{"compound": "KCuMoO4(OH)", "space_group": "Pnma", "method": "a study of an altermagnet's splitting in HSE06 (with r2SCAN's k-mesh correction)", "remark": "from a coarse k-mesh", "HSE06-calculated average altermagnetic (AM) splitting of opposite-spin bands [eV]": 0.007}
{"compound": "epsilon-FeO(OH)", "space_group": "Pmn21", "method": "DFT-HSE06", "HSE06-calculated average altermagnetic (AM) splitting of opposite-spin bands [eV]": 0.100}
{"compound": "triclinic CuGe4O12Yb2", "space_group": "P-1", "method": "a test of r2SCAN+U's magnetic order (no splitting calculated)", "remark": "not an altermagnet", "HSE06-calculated average altermagnetic (AM) splitting of opposite-spin bands [eV]": 0.000}
{"compound": "tetragonal manganese dioxide", "space_group": "I4/m", "method": "DFT-HSE06", "HSE06-calculated average altermagnetic (AM) splitting of opposite-spin bands [eV]": 0.072}
{"compound": "Ba2Sr2MnFeTa2O12", "space_group": "C2/m", "method": "a test of r2SCAN's magnetic order (no splitting calculated)", "remark": "not an altermagnet", "HSE06-calculated average altermagnetic (AM) splitting of opposite-spin bands [eV]": 0.000}
{"compound": "tetragonal copper metaborate", "space_group": "I-42d", "method": "a test of r2SCAN+U+rVV10's magnetic order (no splitting calculated)", "remark": "not an altermagnet, but too close in energy to one to be ranked", "HSE06-calculated average altermagnetic (AM) splitting of opposite-spin bands [eV]": 0.000}
{"compound": "tetragonal holmium chromate", "space_group": "I41/a", "method": "a test of r2SCAN+U's magnetic order (no splitting calculated)", "HSE06-calculated average altermagnetic (AM) splitting of opposite-spin bands [eV]": 0.000}
{"compound": "tetragonal Cu2O5Y2", "space_group": "I41/amd", "method": "DFT-HSE06", "HSE06-calculated average altermagnetic (AM) splitting of opposite-spin bands [eV]": 0.080}
{"compound": "orthorhombic copper(II) oxide", "space_group": "Pbam", "method": "DFT-HSE06", "HSE06-calculated average altermagnetic (AM) splitting of opposite-spin bands [eV]": 0.020}
{"compound": "monoclinic Ba2O4V", "space_group": "P21/c", "method": "a test of r2SCAN+U's magnetic order (no splitting calculated)", "HSE06-calculated average altermagnetic (AM) splitting of opposite-spin bands [eV]": 0.000}
{"compound": "orthorhombic CrS3Th", "space_group": "Pnma", "method": "a test of r2SCAN's magnetic order (no splitting calculated)", "HSE06-calculated average altermagnetic (AM) splitting of opposite-spin bands [eV]": 0.000}
{"compound": "monoclinic Br12Cl12Cs7KMn4Tl4", "space_group": "C2", "method": "DFT-HSE06", "HSE06-calculated average altermagnetic (AM) splitting of opposite-spin bands [eV]": 0.168}